compound & space group & system & functional & remark & result \\
\hline
Pt7SnSb2 & I4/mmm & (100) surface, 5.9 Å film & HSE06 & - & E$_{vac}$ − E$_F$ 4.73 eV \\
(100)-oriented MoTa$_3$ surface & C2/m, No. 12 & d$_{slab}$ = 4.6 Å & HSE06 & doubtful: it includes the strain energy of another functional's geometry & surface energy per unit area 2.86 J/m² \\
Li$_9$Cs$_6$S$_2$Br$_{13}$ & P1, No. 1 & large pair separation & HISS & doubtful: it includes the strain energy of another functional's geometry & pair interaction energy (negative = attractive) 0.004 eV \\
ZrNb3V8 & P3m1 & neutral Nb vacancy (next to 4 Nb and 12 V), 36-atom cell & r2SCAN+D3(BJ) & - & electronic DOS in a window of about ±0.4 eV centered on the Fermi energy 1.218 states/eV per atom \\
IrCs$_4$S$_2$O$_2$ & P-1, No. 2 & - & SevenNet-0 (machine-learned potential) & doubtful: the cell and its end members may not have kept one structure & ΔE$_{mix}$ vs. C2/m Cs$_4$IrO$_4$ and C2/m Cs$_4$IrS$_4$ 17.41 meV per atom \\
Sn$_2$Mg$_5$ & Ibam, No. 72 & - & PBEsol & - & incompressibility 44 GPa \\
BaCaIrGa & R3m & - & PET-OMat-S (machine-learned potential) & - & elastic constant C$_{11}$ 62.87 GPa; elastic constant C$_{12}$ 36.99 GPa; elastic constant C$_{13}$ 17.66 GPa; elastic constant C$_{33}$ 54.30 GPa; elastic constant C$_{44}$ -1.44 GPa \\
titanium disulphide & C2/m, No. 12 & 2D sheet, layer count 1 & HSE06+D3(BJ) & doubtful: this k-mesh is coarse for a metal & ionization potential (IP) 6.29 eV \\
(001)-oriented CuRh surface & I4$_1$/amd, No. 141 & d$_{slab}$ = 11.1 Å & HSE12 & - & electronic DOS in a window of about ±0.2 eV centered on the Fermi energy 0.406 states/eV per atom \\
Zn$_2$La$_2$SiGe & C2/m, No. 12 & - & LDA & doubtful: it includes the strain energy of another functional's geometry & ΔE$_{mix}$ vs. P63/mmc LaZnSi and P63/mmc LaZnGe -0.558 meV per atom \\
(010)-oriented CdBeSe$_2$ surface & Pmc2$_1$, No. 26 & d$_{slab}$ = 7.0 Å & HSE06 & - & average nearest-neighbor distance ⟨d$_{NN}$⟩ 2.349 Å; z$_{max}$ − z$_{min}$ of the slab's atomic positions 4.777 Å; min. internuclear distance 2.291 Å \\
Al$_2$Y$_4$La & - & film, in (11-20) orientation,, about 8 Å thick, orientation given in the ordered crystal's axes, with cadmium in place of the outermost aluminum & HSE06 & - & electronic DOS in a window of about ±0.2 eV centered on the Fermi energy 0.835 states/eV per atom \\
Ru$_5$CrSi$_4$ & P4/mmm, No. 123 & neutral chromium vacancy, 40-atom host supercell, chemical potentials taken from the elemental phases & r2SCAN+rVV10 & not the ground state; doubtful: it includes the strain energy of another functional's geometry & ΔE$_f$ 1.61 eV \\
Sr7Au3 & P63mc & neutral Sr vacancy (site 3 of 3), 40-atom cell & r2SCAN+SOC & - & electronic DOS in a window of about ±0.4 eV centered on the Fermi energy 0.762 states/eV per atom \\
Au$_4$Hf & Fmmm, No. 69 & - & r2SCAN+SOC & - & electronic DOS in a window of about ±0.4 eV centered on the Fermi energy 0.363 states/eV per atom \\
monoclinic Cd1 Hg4 S1 Se1 Te3 & Pm & - & PBEsol & - & V/N 31.5 A^3/atom \\
gamma′-trinickel aluminide & - & antimony-for-aluminum substitution, 1 out of 8 & PBEsol & doubtful: the average over energy may be far from the value at the Fermi level itself, and can even change the other way & spin polarization P close to the Fermi level -18.78 % \\
(110)-oriented CuFeHf$_2$ surface & P4/mmm, No. 123 & d$_{slab}$ = 6.6 Å & HSE12 & - & spin polarization P close to the Fermi level -11.52 %; largest on-site spin moment 2.425 μB \\
β-gallium sesquiselenide & Cc, No. 9 & nickel-for-gallium substitution (site 2 of 2), 8.33% Ni-doped & r2SCAN & - & a 6.712 Å; lattice parameter b 11.74 Å; cell length c 6.674 Å; ⟨d⟩ from the doped site to its 4 NNs 2.355 Å; volumetric strain based on volume per atom -1.087 % \\
(001)-oriented MgK$_2$H$_4$ surface & I4/mmm, No. 139 & d$_{slab}$ = 6.7 Å & r2SCAN & - & theoretical direct band gap 3.481 eV \\
ZnHgCd$_2$Te$_4$ & P-42m, No. 111 & neutral cadmium-on-mercury antisite defect, 32-atom host supercell & HSE06 & - & theoretical largest eigenvalue gap in the neighborhood of the Fermi level 1.258 eV; theoretical energy gap between occupied and unoccupied states 1.258 eV \\
Ni$_3$Ta & P6$_3$/mmc, No. 194 & vanadium-for-tantalum substitution, 1 out of 6 & HSE06 & - & substitution energy 0.77 eV \\
(110)-oriented RhMnTiGe surface & F-43m, No. 216 & d$_{slab}$ = 8.4 Å & BEEF-vdW & doubtful: it includes the strain energy of another functional's geometry & surface energy per unit area 1.85 J/m² \\
(010)-oriented Rh$_5$RuY$_6$ surface & Cmmm, No. 65 & d$_{slab}$ = 21.5 Å & HSE06 & - & electronic DOS in a window of about ±0.2 eV centered on the Fermi energy 0.420 states/eV per atom \\